First-principles data

At the r2SCAN+U+rVV10 level, CsKFeBr4 in P-1 shows a Fe–Br nearest-neighbor distance of 2.42 Å, a K–Br nearest-neighbor distance of 3.28 Å and a Cs–Br nearest-neighbor distance of 3.52 Å.

According to r2SCAN, PtCoY$_4$ in C2/c has an Y–Co nearest-neighbor distance of 2.80 Å and an Y–Pt nearest-neighbor distance of 2.89 Å.

At the r2SCAN level, Ag$_3$KO$_2$ in Ibam shows an Ag–O nearest-neighbor distance of 2.08 Å and a K–O nearest-neighbor distance of 2.60 Å.

At the r2SCAN level, PdPuP in P6$_3$/mmc shows a Pd–P nearest-neighbor distance of 2.43 Å and a Pu–Pd nearest-neighbor distance of 3.10 Å.

According to r2SCAN+rVV10, BiMgCsPo$_3$ in P2$_1$/m has a Mg–Po nearest-neighbor distance of 2.88 Å, a Bi–Po nearest-neighbor distance of 3.05 Å and a Cs–Po nearest-neighbor distance of 3.90 Å.

According to r2SCAN, Ti3V2Si3 in P63/mcm has a first-neighbor distance r(V–V) of 2.46 Å and a Ti–Si nearest-neighbor distance of 2.55 Å.

According to r2SCAN, NaTl(SeO4)2 in C2/m has a Se–O nearest-neighbor distance of 1.60 Å, a Tl–O nearest-neighbor distance of 2.22 Å and a Na–O nearest-neighbor distance of 2.32 Å.

According to r2SCAN, CaBi2SnO6 in R3 has a Sn–O nearest-neighbor distance of 2.05 Å, a Bi–O nearest-neighbor distance of 2.25 Å and a Ca–O nearest-neighbor distance of 2.26 Å.

According to r2SCAN, Y3Ge2 in P4/mbm has a first-neighbor distance r(Ge–Ge) of 2.66 Å and an Y–Ge nearest-neighbor distance of 3.00 Å.

According to r2SCAN, Cr$_4$Mo$_5$V in P4/mmm has a Mo–Cr nearest-neighbor distance of 2.61 Å and a V–Mo nearest-neighbor distance of 2.63 Å.

At the r2SCAN level, NpCa$_2$O$_4$ in Pbam shows a Np–O nearest-neighbor distance of 2.20 Å and a Ca–O nearest-neighbor distance of 2.31 Å.

According to r2SCAN, Co$_2$La$_8$N in C2/m has a La–N nearest-neighbor distance of 2.55 Å and a La–Co nearest-neighbor distance of 2.61 Å.